r2SCAN predicts that the platinum iridium oxide PtIr2O6 (P42/mnm, #136) has a max. atomic moment of 0.28 μ_B, a saturation magnetic polarisation Js of 0.17 T, an absolute DOS spin polarization at EF of 16 % and an energy of the lowest non-ferromagnetic order relative to the ferromagnetic state of 4 meV per magnetic atom.
PBEsol gives the V-Co-Au compound VCoAu (P4/nmm, #129) (remark: the magnetic order is undecided) a max. atomic moment of 0.43 μ_B, a saturation magnetic polarisation Js of 0.00 T, an absolute DOS spin polarization at EF of 0.00 % and an energy of the lowest non-ferromagnetic order relative to the ferromagnetic state of -3 meV per magnetic atom.
r2SCAN+rVV10 predicts that MnSi2Bi (C2/m) has a max. atomic moment of 2.01 μ_B, a saturation magnetic polarisation Js of 0.00 T, an absolute DOS spin polarization at EF of 0.00 % and an energy of the lowest non-ferromagnetic order relative to the ferromagnetic state of -27 meV per magnetic atom.
r2SCAN predicts that Ba2Ru2ZnSb4 (P-1) has a max. atomic moment of 0.36 μ_B, a saturation magnetic polarisation Js of 0.00 T and an absolute DOS spin polarization at EF of 0.00 %.
r2SCAN gives RuO(OH) (Pmn21, #31) a max. atomic moment of 0.63 μ_B, a saturation magnetic polarisation Js of 0.35 T, an absolute DOS spin polarization at EF of 100 % and an energy of the lowest non-ferromagnetic order relative to the ferromagnetic state of 23 meV per magnetic atom.
r2SCAN+rVV10 predicts that the manganese titanium telluride MnTiTe2 (Pc, #7) has a max. atomic moment of 4.13 μ_B, a saturation magnetic polarisation Js of 0.00 T and an energy of the lowest non-ferromagnetic order relative to the ferromagnetic state of -20.4 meV per magnetic atom.
r2SCAN gives Cu2ZrGeO6 (I4/mmm, #139) a max. atomic moment of 0.44 μ_B, a saturation magnetic polarisation Js of 0.01 T, an absolute DOS spin polarization at EF of 20 % and an energy of the lowest non-ferromagnetic order relative to the ferromagnetic state of -48 meV per magnetic atom.
r2SCAN gives the Nb-Cr-Pt compound NbCrPt5 (Pm, #6) a max. atomic moment of 3.04 μ_B, a saturation magnetic polarisation Js of 0.00 T, an absolute DOS spin polarization at EF of 0.00 % and an energy of the lowest non-ferromagnetic order relative to the ferromagnetic state of -289 meV per magnetic atom.
r2SCAN+U gives Ni2SiO5 (C2/m, #12) (remark: the magnetic order is undecided) a max. atomic moment of 1.68 μ_B, a saturation magnetic polarisation Js of 0.14 T and an energy of the lowest non-ferromagnetic order relative to the ferromagnetic state of -16 meV per magnetic atom.
r2SCAN predicts that the Mn-Ni-Cu-Al compound Mn4Ni3Cu8Al (P4/mmm, #123) (remark: the magnetic order is undecided) has a max. atomic moment of 3.76 μ_B, a saturation magnetic polarisation Js of 0.00 T, an absolute DOS spin polarization at EF of 0.00 % and an energy of the lowest non-ferromagnetic order relative to the ferromagnetic state of -4 meV per magnetic atom.
r2SCAN+U gives NiSiO4 (Cmcm, #63) a max. atomic moment of 0.88 μ_B, a saturation magnetic polarisation Js of 0.25 T, an absolute DOS spin polarization at EF of 26 % and an energy of the lowest non-ferromagnetic order relative to the ferromagnetic state of 16 meV per magnetic atom.
r2SCAN predicts that Ta2Mn3Fe (P4/mmm) has a max. atomic moment of 2.88 μ_B, a saturation magnetic polarisation Js of 0.00 T, an absolute DOS spin polarization at EF of 0.00 % and an energy of the lowest non-ferromagnetic order relative to the ferromagnetic state of -8 meV per magnetic atom.
When BiFeO3 (R3c) is measured, the ordered moment is 3.8 μB (for Fe, approximate) and the saturation magnetisation is 0.01488 T (film, 298 K, weak ferromagnetism, maximum field 2387 kA/m). r2SCAN+U predicts that BiFeO3 (Pc) has a max. atomic moment of 3.77 μ_B, a saturation magnetic polarisation Js of 0.00 T and an energy of the lowest non-ferromagnetic order relative to the ferromagnetic state of -156 meV per magnetic atom.
r2SCAN gives BaFeTe3 (P21/c) a max. atomic moment of 2.56 μ_B, a saturation magnetic polarisation Js of 0.00 T, an absolute DOS spin polarization at EF of 0.00 % and an energy of the lowest non-ferromagnetic order relative to the ferromagnetic state of -42 meV per magnetic atom.
r2SCAN+rVV10 predicts that the copper ruthenium oxide CuRuO5 (I4/mmm, #139) has a max. atomic moment of 0.60 μ_B, a saturation magnetic polarisation Js of 0.00 T and an energy of the lowest non-ferromagnetic order relative to the ferromagnetic state of -17 meV per magnetic atom.
r2SCAN gives the cobalt rhodium silicide Co3RhSi2 (P21/m, #11) a max. atomic moment of 1.30 μ_B, a saturation magnetic polarisation Js of 0.49 T, an absolute DOS spin polarization at EF of 19 % and an energy of the lowest non-ferromagnetic order relative to the ferromagnetic state of 9 meV per magnetic atom.
r2SCAN+rVV10 gives MnSb2Se5 (P1, #1) (remark: the magnetic order is undecided) a max. atomic moment of 3.24 μ_B, a saturation magnetic polarisation Js of 0.17 T, an absolute DOS spin polarization at EF of 95 % and an energy of the lowest non-ferromagnetic order relative to the ferromagnetic state of 0.0 meV per magnetic atom.
r2SCAN+U predicts that NiFe2SiO6 (P-1, #2) has a max. atomic moment of 3.90 μ_B, a saturation magnetic polarisation Js of 0.00 T and an energy of the lowest non-ferromagnetic order relative to the ferromagnetic state of -137 meV per magnetic atom.
Experiment gives FePt (CuAuI type, P4/mmm) an ordered moment of 2.8 μB (for Fe, 300 K, ordered, moment parallel to c, neutron diffraction). Experiment gives FePt (P4/mmm) a saturation magnetisation of 1.38 T (0 K, bulk). r2SCAN predicts that FePt (iron platinum) (Imma, #74) has a max. atomic moment of 3.30 μ_B, a saturation magnetic polarisation Js of 1.47 T, an absolute DOS spin polarization at EF of 51 % and an energy of the lowest non-ferromagnetic order relative to the ferromagnetic state of 55 meV per magnetic atom.
r2SCAN predicts that the palladium carbide Pd2C (Cmcm, #63) (remark: the magnetic order is undecided) has a max. atomic moment of 0.29 μ_B, a saturation magnetic polarisation Js of 0.15 T, an absolute DOS spin polarization at EF of 44 % and an energy of the lowest non-ferromagnetic order relative to the ferromagnetic state of 0.0 meV per magnetic atom.
r2SCAN+rVV10 predicts that Mn2CrSbS6 (I212121, #24) has a max. atomic moment of 4.01 μ_B, a saturation magnetic polarisation Js of 0.63 T, an absolute DOS spin polarization at EF of 100 % and an energy of the lowest non-ferromagnetic order relative to the ferromagnetic state of 17.9 meV per magnetic atom.
r2SCAN gives the barium scandium indium nitride Ba3ScInN4 (P21/m, #11) a max. atomic moment of 0.25 μ_B, a saturation magnetic polarisation Js of 0.00 T, an absolute DOS spin polarization at EF of 0.00 % and an energy of the lowest non-ferromagnetic order relative to the ferromagnetic state of -32 meV per magnetic atom.
r2SCAN+U gives K5Fe7O13 (F23) a max. atomic moment of 3.69 μ_B, a saturation magnetic polarisation Js of 0.13 T and an energy of the lowest non-ferromagnetic order relative to the ferromagnetic state of -257 meV per magnetic atom.
r2SCAN predicts that Ba2NiRuTe6 (P21/m) has a max. atomic moment of 0.77 μ_B, a saturation magnetic polarisation Js of 0.00 T, an absolute DOS spin polarization at EF of 0.00 % and an energy of the lowest non-ferromagnetic order relative to the ferromagnetic state of -7 meV per magnetic atom.